DFT results

When a film of I4/mmm CaO₂ (001) on P4₂/mnm SnO₂ (110) is calculated with r2SCAN+rVV10 with HSE06 band edges, the valence band offset (CaO₂ relative to SnO₂) is 2.01 eV and the conduction band offset (CaO₂ relative to SnO₂) is 4.27 eV.